When the reaction [C5H7O2]* + MoO2Cl2 → Cl* + [C5H7O2]MoO2Cl* at a full inhibitor layer of acetylacetone (enol) (bound by Hacac → C5H7O2* + ½ H2; 2.7 per nm²) on bare W(110) (1.48 nm² cell) is calculated with optB88-vdW//r2SCAN+rVV10 (remark: not checked against measurements; an unconfirmed saddle; the top may be a constrained point on the way into the layer), the TS energy relative to separated reactants is 0.37 eV and the transition-state energy relative to the adsorbed state is 1.06 eV.